Calculations on trigonal Zr2Hf2Hg2N3(0001) surface (space group #164) with r2SCAN yield a work function of 4.45 eV.
With LDA, we obtain for tetragonal Ni4ZrGe2(310) surface (space group #136) (NM calculation) a work function of 4.59 eV.
Calculations on the (100) surface of ZrSi (space group Fm-3m) with r2SCAN yield a work function of 4.48 eV.
Calculations on the (102) surface of LaPdGa6 (space group P4/mmm) with r2SCAN yield a work function of 4.35 eV.
Calculations on the (110) surface of Ni6IrCu (space group Fm-3m) with r2SCAN yield a work function of 4.60 eV.
Calculations on orthorhombic CuNi3Dy3(001) surface (space group #63) (NM calculation) with r2SCAN yield a work function of 3.64 eV.
With r2SCAN, we obtain for tetragonal NiMgN(001) surface (space group #131) a work function of 4.68 eV.
Calculations on cubic Fe2VSc(331) surface (space group #225) with r2SCAN yield a work function of 3.68 eV.
Calculations on antiperovskite InFe3N(111) surface with r2SCAN yield a work function of 4.78 eV.
Calculations on the (010) surface of MoGaAl (space group Cmcm) with r2SCAN yield a work function of 4.26 eV.
Calculations on orthorhombic Ta3ScC3(110) surface (space group #63) with PBEsol yield a work function of 3.23 eV.
With r2SCAN, we obtain for the (110) surface of MoFeSn (space group F-43m) (no spin) a work function of 4.55 eV.
Calculations on orthorhombic LaCaGe3(131) surface (space group #63) with r2SCAN yield a work function of 3.66 eV.
With r2SCAN, we obtain for the (001) surface of CrTi2N3 (space group Immm) a work function of 3.24 eV.
With r2SCAN, we obtain for the (110) surface of W5Ge3 (space group I4/mcm) a work function of 4.70 eV.
With r2SCAN, we obtain for tetragonal PtCo(100) surface (space group #129) a work function of 4.80 eV.